First-principles data

Compound & Space group & Theory & Remark & Formation energy [eV/atom] \\
\hline
W$_{2}$AlN$_{3}$ & P3m1, #156 & PW91 & doubtful: it includes the strain energy of another functional's geometry & -0.7 \\
PdNiSi$_{2}$ & P2$_{1}$/m, #11 & DFT-LDA & - & -0.6 \\
ordered Mg$_{0.5}$Zn$_{0.5}$Se & P3m1, #156 & MS2 & doubtful: it includes the strain energy of another functional's geometry & -1.0 \\
ordered Sn$_{0.2}$Si$_{0.8}$C & P3m1, #156 & MACE-MPA-0 (machine-learned potential) & - & 0.0 \\